Calculated properties

α-cristobalite SiO2(101) with 4.9 single silanols per nm², surface O atom (bonded to Si, and to W of the adsorbate; 0.1 Å below the adsorbate-free surface's top heavy atom; one of 2 alike) beside the adsorbed product of the step O-H* + O-WF5* → (O)2WF4* + HF (earlier: WF6 binds at O-H and loses F as HF), coverage 0.61 per nm²
functional: PBEsol ΔSCF on r2SCAN+rVV10 geometries
remark: its lab check passed, but had no case like this; the product may have lower forms
core-level O 1s binding energy (from the vacuum level of the adsorbate-free surface, calibrated to one measured line): 538.26 eV
core-level O 1s binding-energy shift (relative to the substrate's own line): 0.32 eV

hydroxylated monoclinic HfO2(-111), with 2.3 terminal OH and 2.3 bridging OH per nm², surface O atom (bonded to 3 Hf, and to Mo of the adsorbate; 1.6 Å below the adsorbate-free surface's top heavy atom) beside the adsorbed product of the step O-H* + O-MoO2Cl* → (O)2MoO2* + HCl (earlier: MoO2Cl2 binds at O-H and loses Cl as HCl), coverage 0.76 per nm²
functional: PBEsol ΔSCF on r2SCAN+rVV10 geometries
remark: its lab check passed, but had no case like this; the product may have lower forms
core-level O 1s binding energy (from the vacuum level of the adsorbate-free surface, calibrated to one measured line): 534.86 eV
core-level O 1s binding-energy shift (relative to the substrate's own line): -0.49 eV